DFT results

film of CsCl-type ThTe (111) on trigonal BaMg$_{2}$Sb$_{2}$ (0001)
functional: r2SCAN+rVV10 with HSE06 band edges
remark: this method failed a lab check: a barrier's change between two metals on one substrate
electron barrier: 0.0279 eV
hole barrier: 1.14 eV

P63/mmc La(0001) on Pm-3m ScF3(110)
functional: r2SCAN+rVV10
shortest distance across: 2.42 Å
interface dipole: -1.84 eV

fcc Pt (111) on top of cubic NdB$_{6}$ (111)
functional: r2SCAN+rVV10
work of separation: 3.59 J/m²
shortest distance across: 2.15 Å
contact potential: 1.72 eV

film of α-W (110) on cubic MgSe (100)
functional: r2SCAN+rVV10 with HSE06 band edges
remark: this method failed a lab check: a barrier's change between two metals on one substrate
electron barrier: -0.0708 eV
hole barrier: 2.61 eV